Relaxed structures from a DFT study of these cases:
- a Ga dangling bond (backed by three N) with added OH near the interface of SiO2 on GaN(1-100)
- a Ga dangling bond (backed by three N) near the interface of SiO2 on GaN(1-100)

They can include metastable forms and reference structures, such as a clean host or a free molecule. Learned potentials proposed many of the starting structures, and made any amorphous part.

A periodic cell (Ga80H4N80O71Si35, charge -1, net moment 1 μB), relaxed in r2SCAN:
270
Lattice="12.7344 0 0 0 10.3688 0 -0.7418 0.9081 25.2844" pbc="T T T"
N 10.885 4.687 0.422
N 4.553 4.83 0.534
Ga 10.894 2.716 0.603
Ga 1.377 8.027 0.638
N 1.454 10.015 0.595
Ga 1.388 2.775 0.678
N 7.71 4.599 0.675
N 1.373 4.727 0.653
Ga 10.918 7.929 0.675
Ga 7.731 8.008 0.685
N 10.83 9.885 0.684
Ga 4.579 2.872 0.773
Ga 4.539 8.045 0.788
N 4.613 10.001 0.812
Ga 7.723 2.69 0.939
N 7.692 9.983 0.896
Ga 12.51 0.221 1.513
Ga 12.469 5.403 1.482
N 12.501 2.168 1.571
Ga 9.325 5.347 1.553
Ga 6.146 5.409 1.615
Ga 2.958 5.455 1.56
N 9.324 7.295 1.624
N 12.534 7.358 1.597
Ga 9.327 0.201 1.749
Ga 2.978 0.266 1.691
N 9.389 2.143 1.726
N 2.972 2.217 1.665
N 2.918 7.397 1.658
N 6.147 7.353 1.66
Ga 6.134 0.253 1.831
N 6.095 2.194 1.81
N 12.476 4.757 3.346
Ga 12.487 2.797 3.419
N 9.319 4.749 3.414
N 2.947 4.784 3.404
Ga 12.503 7.981 3.433
N 12.503 9.944 3.377
Ga 2.943 2.83 3.494
Ga 9.346 2.799 3.528
N 6.121 4.778 3.459
Ga 9.322 7.945 3.468
Ga 2.919 7.993 3.495
Ga 6.133 7.971 3.51
N 9.322 9.902 3.535
N 2.94 9.952 3.489
Ga 6.121 2.829 3.595
N 6.122 9.922 3.597
Ga 1.326 5.395 4.33
Ga 1.327 0.218 4.372
Ga 10.937 0.194 4.388
N 1.335 2.174 4.372
N 4.511 2.17 4.445
N 7.743 2.158 4.44
N 10.937 2.15 4.411
Ga 4.519 5.411 4.386
Ga 7.734 5.391 4.382
Ga 10.915 5.388 4.35
N 1.329 7.346 4.398
N 7.733 7.335 4.407
N 10.927 7.338 4.382
N 4.516 7.355 4.406
Ga 4.512 0.215 4.454
Ga 7.737 0.199 4.458
Ga 1.324 2.796 6.217
Ga 10.904 2.793 6.243
N 1.317 4.749 6.181
N 7.721 4.747 6.222
N 10.892 4.745 6.197
N 4.518 4.755 6.223
Ga 1.319 7.975 6.236
Ga 10.91 7.97 6.229
N 1.323 9.932 6.209
N 10.913 9.924 6.224
Ga 4.515 2.802 6.268
Ga 7.728 2.795 6.271
Ga 4.507 7.974 6.254
Ga 7.722 7.969 6.25
N 4.503 9.926 6.267
N 7.719 9.923 6.274
N 2.911 2.148 7.143
Ga 2.905 5.385 7.124
Ga 6.124 5.384 7.146
Ga 12.47 5.381 7.146
N 6.112 7.332 7.141
N 9.327 7.332 7.15
N 12.483 2.148 7.165
N 6.121 2.151 7.161
N 9.319 2.154 7.185
Ga 9.312 5.381 7.16
N 2.899 7.336 7.162
N 12.483 7.333 7.195
Ga 2.902 10.564 7.155
Ga 6.108 10.563 7.159
Ga 9.324 10.567 7.155
Ga 12.487 10.562 7.162
Ga 2.912 2.783 8.967
Ga 6.121 2.794 8.993
Ga 9.296 2.794 9.028
Ga 12.459 2.786 8.994
N 2.891 4.734 8.957
N 6.125 4.742 8.987
N 9.299 4.74 9.006
N 12.443 4.738 8.995
Ga -0.264 7.959 9.048
Ga 2.878 7.961 9.011
Ga 6.104 7.951 8.985
Ga 9.314 7.971 8.988
N -0.261 9.912 9.001
N 2.89 9.912 8.99
N 6.094 9.909 8.979
N 9.311 9.929 8.981
N 7.728 7.324 9.847
N 1.326 2.112 9.88
N 4.514 2.116 9.867
Ga 1.305 5.381 9.896
Ga 4.505 5.38 9.856
N 4.471 7.327 9.868
Ga 1.319 10.522 9.934
Ga 4.497 10.531 9.881
Ga 7.693 10.571 9.86
Ga 10.888 10.564 9.914
N 7.694 2.161 9.952
N 10.887 2.157 9.968
Ga 7.712 5.38 9.953
Ga 10.864 5.364 9.975
N 1.311 7.331 10.038
N 10.883 7.318 9.982
N 4.491 4.7 11.649
Ga 1.324 2.781 11.66
Ga 4.518 2.775 11.664
N 1.275 4.735 11.713
Ga 4.563 7.919 11.728
Ga 7.631 7.964 11.686
N 4.479 9.886 11.729
N 7.672 9.93 11.652
N 10.881 9.901 11.728
Ga 7.672 2.814 11.804
Ga 10.885 2.814 11.806
N 7.734 4.735 11.813
Ga 10.837 7.951 11.811
N 1.318 9.861 11.804
N 10.83 4.762 11.855
Ga 1.289 7.912 11.934
N 6.115 7.245 12.448
N 2.914 2.092 12.596
Ga 2.92 5.296 12.579
Ga 6.073 5.401 12.648
Ga 2.92 10.5 12.625
Ga 6.108 10.535 12.594
Ga 9.252 10.546 12.577
N -0.208 2.089 12.657
N 6.054 2.129 12.72
N 9.284 2.108 12.654
N 9.194 7.404 12.725
Ga -0.297 10.495 12.706
Ga -0.281 5.319 12.777
N 2.955 7.238 12.829
Ga 9.241 5.427 12.856
N -0.339 7.279 12.956
H 9.289 2.358 13.646
Si 2.892 2.818 14.21
O 2.848 4.404 14.155
O 5.885 4.415 14.187
O 9.125 9.802 14.204
Si 0.031 2.706 14.281
Si 5.756 2.831 14.331
O -0.193 4.289 14.289
Si 9.076 8.205 14.314
O -0.327 9.605 14.299
O 6.096 9.9 14.256
O 2.916 9.32 14.419
Si 3.371 7.663 14.467
Si 12.033 8.069 14.554
O 9.287 5.122 14.675
O 1.51 2.232 14.84
O 4.935 7.561 14.795
O 4.279 2.305 14.865
O 10.486 7.758 14.988
O 11.672 1.88 15.127
O 7.669 7.816 15.063
Si 6.204 8.562 15.094
H 2.939 9.779 15.289
O 6.761 2.25 15.432
O 2.696 6.792 15.65
O 0.081 7.482 15.837
Si 9.291 4.775 16.242
O 10.246 3.504 16.52
Si 11.323 2.347 16.625
O 5.85 9.025 16.616
O 7.846 4.234 16.748
Si 7.28 2.733 16.877
O 8.293 1.543 17.238
Si 2.897 6.454 17.248
O 3.241 9.886 17.16
O -0.094 2.991 17.297
O 9.734 5.913 17.318
Si 0.222 7.695 17.437
O 10.817 1.049 17.458
Si 4.58 8.983 17.583
O 3.416 4.993 17.749
O 0.715 9.217 17.708
O 4.024 7.482 17.782
O 1.432 6.708 17.909
O 6.214 2.781 18.069
Si 1.969 10.09 18.218
Si 9.42 1.148 18.284
O 1.504 1.244 18.331
O 11.592 7.444 18.265
Si 0.649 2.57 18.662
Si 10.214 6.666 18.664
O 5.126 9.585 18.932
O 9.022 10.163 19.015
O 1.642 3.72 19.13
Si 3.175 4.153 19.14
O 8.992 7.628 19.158
O 9.632 2.357 19.349
O 4.105 2.843 19.358
Si 5.698 2.624 19.577
O 2.469 9.622 19.663
O -0.441 2.458 19.83
O 10.575 5.738 19.965
Si 8.638 8.959 20.01
O 6.101 1.21 20.238
Si 5.754 10.01 20.329
Si 10.82 2.342 20.461
O 3.41 5.012 20.469
O 7.102 9.128 20.524
O 6.346 3.678 20.609
O 3.577 7.518 20.728
Si 3.143 9.034 21.001
O 10.807 0.877 21.095
O 8.344 5.266 21.173
O 5.719 6.108 21.197
Si 9.956 5.109 21.335
O 9.545 8.981 21.346
O 10.473 3.574 21.438
Si 4.095 6.148 21.352
O 4.534 9.804 21.392
Si 6.799 4.927 21.504
O 12.091 8.938 21.816
Si 10.764 9.867 21.918
O 2.012 9.04 22.115
O 10.458 5.779 22.748
Si 0.594 9.241 22.834
O 3.58 5.952 22.896
O 6.705 4.705 23.112
O 0.339 10.838 23.106
O 10.588 10.371 23.432
O 2.635 0.861 23.825
O 8.23 11.043 23.818
O 8.3 6.573 23.908
O 5.445 11.078 23.886
Si 9.902 6.456 24.124
O 5.661 6.837 24.122
Si 6.916 5.85 24.236
O 0.567 8.387 24.191
Si 9.753 1.022 24.328
Si 1.102 1.265 24.263
Si 4.057 6.651 24.28
O 10.098 2.588 24.363
O 0.79 2.828 24.353
O 10.443 7.922 24.393
Si 6.875 1.176 24.544
Si 4.034 1.287 24.489
O 4.062 2.884 24.513
O 3.495 8.128 24.473
H 7.074 8.733 24.46
O 6.969 2.753 24.642
H 0.647 5.982 24.973

A periodic cell (Ga80H4N80O71Si35), relaxed in r2SCAN:
270
Lattice="12.7344 0 0 0 10.3688 0 -0.7418 0.9081 25.2844" pbc="T T T"
N 10.886 4.71 0.411
Ga 10.894 2.736 0.589
N 4.558 4.826 0.618
Ga 1.374 8.042 0.629
N 10.842 9.895 0.636
N 1.456 10.033 0.608
Ga 1.391 2.795 0.69
N 7.705 4.602 0.692
N 1.381 4.745 0.668
Ga 10.918 7.942 0.651
Ga 7.726 8.014 0.677
Ga 4.582 2.874 0.801
Ga 4.536 8.048 0.79
N 4.612 10.004 0.817
Ga 7.721 2.692 0.937
N 7.688 9.984 0.89
Ga 12.508 0.236 1.492
Ga 9.326 5.359 1.538
Ga 12.468 5.422 1.47
N 12.497 2.185 1.57
Ga 6.157 5.417 1.639
Ga 2.956 5.472 1.587
N 9.326 7.308 1.615
N 12.528 7.372 1.593
Ga 9.336 0.208 1.713
Ga 2.979 0.274 1.692
N 2.971 2.224 1.681
N 9.394 2.151 1.718
N 2.91 7.413 1.67
N 6.148 7.361 1.669
Ga 6.138 0.256 1.827
N 6.102 2.194 1.827
N 12.489 4.774 3.344
Ga 12.495 2.813 3.411
N 2.955 4.796 3.427
N 9.333 4.762 3.41
Ga 12.512 7.996 3.423
N 12.512 9.96 3.366
Ga 2.952 2.842 3.499
Ga 9.357 2.811 3.513
N 6.137 4.788 3.482
Ga 2.927 8.011 3.497
Ga 6.143 7.984 3.508
Ga 9.333 7.959 3.453
N 9.336 9.916 3.512
N 2.951 9.967 3.495
Ga 6.135 2.839 3.6
N 6.133 9.933 3.599
Ga 1.335 5.413 4.332
Ga 10.929 5.404 4.34
Ga 1.336 0.234 4.361
Ga 4.525 0.231 4.448
Ga 7.755 0.212 4.439
Ga 10.947 0.209 4.368
N 1.341 2.189 4.372
N 7.76 2.171 4.439
N 10.946 2.165 4.404
Ga 4.532 5.425 4.392
Ga 7.752 5.406 4.38
N 7.747 7.349 4.403
N 1.338 7.363 4.402
N 4.526 7.369 4.41
N 10.937 7.353 4.376
N 4.522 2.185 4.45
Ga 1.343 2.814 6.211
Ga 10.924 2.809 6.23
N 1.343 4.768 6.183
N 4.539 4.772 6.229
N 7.744 4.762 6.222
N 10.919 4.763 6.191
Ga 1.347 7.994 6.236
Ga 4.527 7.993 6.25
Ga 7.742 7.987 6.239
Ga 10.935 7.986 6.217
N 10.932 9.94 6.205
N 1.345 9.95 6.2
Ga 4.533 2.819 6.266
Ga 7.749 2.81 6.263
N 4.524 9.944 6.262
N 7.741 9.938 6.259
N 2.929 2.167 7.138
Ga 2.93 5.405 7.128
Ga 6.146 5.401 7.141
Ga 9.339 5.396 7.145
Ga 12.498 5.4 7.141
N 6.132 7.349 7.137
N 9.348 7.346 7.136
Ga 2.925 10.582 7.146
Ga 6.132 10.582 7.141
Ga 9.346 10.581 7.136
Ga 12.505 10.58 7.141
N 6.143 2.17 7.155
N 9.339 2.168 7.173
N 12.501 2.166 7.152
N 2.93 7.356 7.176
N 12.51 7.351 7.183
Ga -0.245 2.806 8.979
Ga 2.935 2.805 8.96
Ga 6.144 2.81 8.984
Ga 9.326 2.806 9.012
N -0.243 4.759 8.986
N 2.928 4.758 8.96
N 6.149 4.759 8.983
N 9.335 4.753 8.989
Ga -0.21 7.978 9.035
Ga 2.923 7.982 9.03
Ga 6.125 7.979 8.972
Ga 9.354 7.984 8.965
N -0.236 9.931 8.971
N 2.924 9.933 8.975
N 6.124 9.932 8.96
N 9.335 9.94 8.96
N 7.747 7.322 9.82
Ga 7.724 10.595 9.838
N 1.349 2.141 9.865
N 4.539 2.147 9.86
N 7.721 2.18 9.938
N 10.913 2.167 9.939
Ga 1.349 5.412 9.912
Ga 4.531 5.395 9.868
Ga 7.748 5.373 9.926
Ga 10.909 5.379 9.95
N 4.532 7.345 9.916
N 10.928 7.332 9.938
Ga 1.34 10.547 9.906
Ga 4.529 10.558 9.867
Ga 10.917 10.576 9.891
N 1.36 7.358 10.039
Ga 1.353 2.824 11.648
Ga 7.754 7.997 11.6
N 7.71 9.945 11.625
Ga 4.529 2.801 11.662
N 4.527 4.747 11.676
N 1.349 4.777 11.725
N 1.33 9.889 11.737
N 4.515 9.907 11.693
N 10.911 9.913 11.699
Ga 7.697 2.805 11.8
Ga 10.918 2.816 11.779
N 7.765 4.742 11.793
N 10.889 4.761 11.808
Ga 4.53 7.944 11.776
Ga 10.931 7.962 11.765
Ga 1.394 7.944 11.977
N 6.23 7.299 12.534
N -0.19 2.104 12.623
N 2.931 2.122 12.559
N 9.314 2.108 12.637
Ga 6.114 5.344 12.641
N 9.284 7.381 12.624
Ga 2.928 10.524 12.569
Ga 6.133 10.525 12.597
Ga 9.295 10.543 12.575
N 6.071 2.108 12.708
Ga 2.969 5.415 12.685
Ga -0.258 10.509 12.672
Ga -0.228 5.334 12.759
Ga 9.32 5.405 12.815
N -0.278 7.293 12.916
N 3.037 7.34 12.928
H 9.336 2.375 13.624
O 6.112 9.538 14.109
Si 2.883 2.83 14.184
O 2.864 4.414 14.181
O 5.959 4.373 14.179
Si 6.312 7.954 14.175
Si 9.151 8.135 14.231
O 2.772 9.495 14.223
O 9.105 9.731 14.166
Si 0.024 2.711 14.255
Si 5.751 2.797 14.323
O -0.166 4.297 14.26
O -0.343 9.615 14.257
Si 12.078 8.066 14.515
O 9.469 5.011 14.599
O 5.027 7.17 14.743
O 1.504 2.213 14.784
O 4.263 2.288 14.822
O 7.749 7.547 14.843
O 10.534 7.706 14.923
Si 3.573 7.952 14.863
H 2.857 10.088 14.99
O 11.635 1.91 15.089
O 6.687 2.124 15.417
O 2.73 6.928 15.826
O 0.074 7.466 15.809
O 4.213 9.076 15.974
Si 9.375 4.72 16.183
O 7.918 4.119 16.529
Si 11.4 2.317 16.634
O 10.422 3.574 16.645
Si 7.341 2.649 16.793
O 8.403 1.474 17.018
O 0.089 2.76 17.245
O 9.612 5.913 17.256
Si 2.756 6.606 17.441
Si 0.067 7.706 17.418
O 10.867 1.057 17.5
Si 4.056 9.243 17.541
O 0.453 9.267 17.634
O 2.875 10.353 17.752
O 3.368 5.196 17.975
O 1.223 6.707 17.964
O 6.418 2.765 18.087
O 3.644 7.781 18.124
Si 9.401 1.09 18.195
O 11.429 7.435 18.215
O 5.375 9.714 18.334
Si 10.091 6.618 18.628
Si 1.494 10.081 18.557
Si 0.467 2.601 18.809
O 8.976 10.068 18.822
O 0.88 1.079 19.109
O 1.651 3.602 19.115
O 8.877 7.559 19.147
O 4.179 2.906 19.184
Si 3.141 4.139 19.202
O 9.401 2.263 19.319
Si 5.732 2.614 19.525
O 11.942 3.011 19.717
O 1.867 9.143 19.79
O 10.446 5.681 19.929
Si 8.562 8.948 19.897
Si 5.666 9.949 19.918
O 5.973 1.147 20.137
O 6.996 9.096 20.309
Si 10.603 2.441 20.4
O 6.341 3.608 20.648
O 3.288 4.745 20.684
O 4.339 9.605 20.796
O 10.93 0.961 20.941
O 3.263 7.273 20.922
Si 2.917 8.825 20.953
O 8.19 5.415 21.164
O 9.503 9.111 21.21
Si 9.785 5.136 21.315
O 5.534 6.013 21.251
O 10.095 3.548 21.456
Si 6.699 4.911 21.518
Si 3.925 5.956 21.497
O 12.084 9.006 21.775
Si 10.761 9.958 21.783
O 2.06 9.126 22.268
O 10.372 5.794 22.71
Si 0.563 9.282 22.841
O 6.686 4.699 23.135
O 3.506 5.784 23.07
O 0.3 10.873 23.143
O 10.538 10.459 23.296
O 2.62 0.907 23.842
O 8.208 11.049 23.814
O 8.265 6.6 23.941
O 5.422 11.076 23.877
Si 9.872 6.48 24.099
O 5.622 6.824 24.15
Si 6.89 5.852 24.246
O 0.485 8.41 24.192
Si 9.74 1.048 24.277
Si 1.089 1.297 24.273
O 10.079 2.614 24.357
O 0.776 2.86 24.369
Si 4.028 6.608 24.352
O 10.415 7.948 24.364
Si 6.855 1.177 24.532
Si 4.026 1.305 24.494
O 4.077 2.9 24.54
O 3.451 8.083 24.512
H 7.043 8.734 24.453
O 6.947 2.751 24.648
H 0.668 5.993 24.986

A periodic cell (Ga80H4N80O71Si35, charge +1, net moment 1 μB), relaxed in r2SCAN:
270
Lattice="12.7344 0 0 0 10.3688 0 -0.7418 0.9081 25.2844" pbc="T T T"
N 10.885 4.695 0.434
Ga 10.888 2.723 0.605
N 4.55 4.825 0.562
Ga 1.373 8.027 0.631
N 1.444 10.015 0.608
Ga 1.383 2.776 0.683
N 7.709 4.599 0.69
N 1.37 4.729 0.665
Ga 10.915 7.935 0.671
Ga 7.724 8.01 0.685
N 10.828 9.889 0.678
Ga 4.572 2.868 0.779
Ga 4.533 8.043 0.786
N 4.604 9.997 0.823
Ga 7.715 2.689 0.938
N 7.684 9.983 0.903
Ga 12.502 0.224 1.507
Ga 9.322 5.351 1.549
Ga 12.464 5.409 1.48
N 12.494 2.171 1.58
Ga 6.146 5.409 1.617
Ga 2.954 5.457 1.565
N 9.321 7.299 1.63
N 12.529 7.361 1.605
Ga 9.322 0.203 1.739
Ga 2.97 0.265 1.691
N 9.383 2.145 1.73
N 2.965 2.216 1.677
N 2.911 7.397 1.667
N 6.142 7.353 1.669
Ga 6.127 0.252 1.831
N 6.089 2.193 1.82
Ga 12.481 2.8 3.417
N 2.941 4.786 3.418
N 9.316 4.753 3.422
N 12.471 4.761 3.356
Ga 12.498 7.986 3.431
N 12.496 9.949 3.385
Ga 2.938 2.831 3.495
Ga 9.341 2.803 3.524
N 6.118 4.781 3.471
Ga 2.913 7.997 3.493
Ga 6.129 7.974 3.507
Ga 9.318 7.95 3.464
N 9.318 9.907 3.538
N 2.934 9.955 3.499
Ga 6.117 2.831 3.595
N 6.117 9.925 3.606
Ga 1.32 5.4 4.328
Ga 10.91 5.394 4.348
Ga 1.321 0.223 4.369
Ga 10.931 0.199 4.384
N 1.328 2.178 4.38
N 7.739 2.163 4.447
N 10.931 2.155 4.417
Ga 4.515 5.415 4.383
Ga 7.731 5.396 4.379
N 7.729 7.34 4.414
N 10.921 7.343 4.393
N 1.324 7.35 4.406
N 4.511 7.359 4.414
Ga 4.507 0.219 4.451
Ga 7.733 0.204 4.452
N 4.506 2.174 4.454
Ga 1.318 2.801 6.214
Ga 10.899 2.798 6.239
N 1.312 4.755 6.187
N 4.515 4.761 6.23
N 7.718 4.753 6.227
N 10.887 4.752 6.204
Ga 1.314 7.982 6.233
Ga 4.504 7.981 6.249
Ga 7.718 7.978 6.245
Ga 10.903 7.976 6.23
N 1.32 9.938 6.216
N 10.908 9.93 6.23
Ga 4.511 2.808 6.266
Ga 7.725 2.8 6.268
N 4.5 9.932 6.275
N 7.715 9.93 6.279
N 2.906 2.155 7.147
Ga 2.9 5.39 7.117
Ga 6.121 5.389 7.139
Ga 12.464 5.388 7.142
N 6.109 7.339 7.149
N 6.118 2.159 7.167
N 9.314 2.16 7.19
N 12.478 2.155 7.168
Ga 9.308 5.386 7.155
N 2.897 7.342 7.168
N 9.315 7.338 7.166
N 12.478 7.34 7.2
Ga 2.899 10.571 7.152
Ga 6.105 10.572 7.153
Ga 9.32 10.573 7.152
Ga 12.483 10.569 7.16
Ga 2.905 2.788 8.962
Ga 6.119 2.8 8.989
Ga 9.296 2.801 9.024
Ga 12.455 2.793 8.99
N 2.887 4.742 8.957
N 9.294 4.75 9.009
N 12.44 4.747 8.995
N 6.122 4.751 8.989
Ga 2.869 7.97 9.001
Ga 6.1 7.97 8.974
Ga 9.311 7.979 8.993
Ga 12.465 7.968 9.043
N -0.261 9.92 9.006
N 2.892 9.918 8.996
N 6.093 9.922 8.987
N 9.307 9.934 8.987
Ga 4.497 5.377 9.843
N 1.323 2.121 9.879
N 4.51 2.127 9.87
Ga 1.299 5.389 9.891
Ga 7.711 5.376 9.946
N 4.475 7.33 9.873
N 7.704 7.33 9.881
Ga 1.318 10.533 9.934
Ga 4.495 10.547 9.877
Ga 7.697 10.587 9.855
Ga 10.888 10.572 9.915
N 7.691 2.173 9.956
N 10.883 2.164 9.966
Ga 10.862 5.372 9.972
N 1.31 7.34 10.036
N 10.877 7.327 9.983
N 4.484 4.711 11.649
Ga 1.317 2.786 11.658
Ga 4.506 2.776 11.665
N 1.275 4.741 11.706
Ga 4.475 7.954 11.693
Ga 7.704 8.017 11.683
N 4.483 9.898 11.742
N 10.884 9.91 11.73
N 7.681 9.952 11.659
Ga 7.678 2.816 11.805
Ga 10.887 2.82 11.802
N 7.728 4.747 11.816
N 10.826 4.768 11.847
Ga 10.852 7.96 11.81
N 1.325 9.872 11.806
Ga 1.276 7.926 11.926
N 6.098 7.195 12.325
N -0.212 2.096 12.648
N 2.911 2.104 12.595
Ga 2.904 5.301 12.583
Ga 2.914 10.519 12.638
Ga 6.115 10.573 12.591
Ga 9.27 10.565 12.597
N 9.284 2.123 12.659
N 6.048 2.155 12.723
Ga 6.062 5.303 12.653
N 9.205 7.409 12.731
Ga -0.295 10.506 12.713
Ga -0.283 5.321 12.77
N 2.953 7.252 12.819
Ga 9.253 5.423 12.869
N -0.332 7.281 12.934
H 9.296 2.379 13.649
Si 2.88 2.83 14.215
O 2.85 4.419 14.158
O 5.877 4.416 14.22
O 9.17 9.803 14.213
O 6.2 9.935 14.246
Si 0.018 2.712 14.278
O -0.19 4.296 14.275
Si 9.119 8.21 14.327
O -0.291 9.597 14.291
Si 5.745 2.823 14.359
Si 3.44 7.697 14.439
O 2.99 9.35 14.417
O 5.059 7.59 14.504
Si 12.07 8.06 14.55
O 9.29 5.108 14.67
O 1.5 2.232 14.823
O 4.262 2.302 14.862
O 10.524 7.744 14.984
O 7.686 7.818 15.031
O 11.653 1.882 15.106
Si 6.245 8.597 15.082
H 2.956 9.782 15.308
O 6.732 2.222 15.45
O 2.898 6.864 15.697
O 0.149 7.444 15.793
Si 9.303 4.757 16.246
O 10.298 3.522 16.529
Si 11.356 2.345 16.625
O 5.75 8.963 16.559
O 7.859 4.19 16.722
Si 7.33 2.679 16.88
O 8.4 1.512 17.12
O 3.196 9.898 17.122
O -0.028 2.972 17.241
O 9.708 5.914 17.305
Si 2.981 6.489 17.314
Si 0.249 7.657 17.409
O 10.886 1.048 17.476
Si 4.544 9.049 17.609
O 0.696 9.193 17.672
O 3.517 5.035 17.796
O 1.474 6.692 17.875
O 4.037 7.551 17.922
O 6.346 2.659 18.133
O 11.619 7.381 18.215
Si 1.933 10.069 18.212
Si 9.457 1.133 18.253
O 1.456 1.206 18.401
Si 0.66 2.586 18.649
Si 10.226 6.648 18.652
O 5.172 9.805 18.838
O 9.011 10.158 18.966
O 1.705 3.706 19.063
Si 3.237 4.13 19.147
O 9.025 7.632 19.137
O 9.617 2.348 19.318
O 4.176 2.823 19.314
Si 5.756 2.6 19.622
O 2.494 9.533 19.607
O -0.466 2.584 19.79
O 10.579 5.729 19.959
Si 8.638 8.961 19.974
Si 5.761 10.022 20.312
O 6.114 1.223 20.386
Si 10.808 2.371 20.431
O 7.085 9.095 20.446
O 3.435 4.922 20.522
O 6.374 3.709 20.607
O 3.479 7.435 20.761
O 10.867 0.893 21.039
Si 3.12 8.975 20.984
O 8.337 5.332 21.175
O 5.695 6.119 21.231
Si 9.943 5.121 21.333
O 9.528 9.028 21.318
O 4.537 9.707 21.334
O 10.415 3.571 21.431
Si 4.072 6.098 21.389
Si 6.803 4.957 21.512
O 12.075 8.944 21.814
Si 10.763 9.897 21.884
O 1.995 9.081 22.096
O 10.451 5.78 22.753
Si 0.58 9.248 22.829
O 3.571 5.906 22.939
O 6.728 4.717 23.121
O 0.318 10.842 23.12
O 10.567 10.405 23.396
O 8.215 11.045 23.827
O 2.621 11.223 23.84
O 8.3 6.598 23.941
O 5.429 11.066 23.894
Si 9.905 6.467 24.123
Si 6.918 5.859 24.246
O 5.652 6.834 24.151
O 0.57 8.391 24.187
Si 9.741 1.034 24.317
Si 1.089 1.266 24.267
Si 4.049 6.637 24.299
O 10.082 2.6 24.371
O 0.781 2.829 24.366
O 10.457 7.929 24.398
Si 6.859 1.175 24.544
Si 4.021 1.283 24.493
O 4.049 2.879 24.524
O 3.477 8.112 24.485
H 7.065 8.734 24.461
O 6.942 2.752 24.647
H 0.646 5.979 24.984
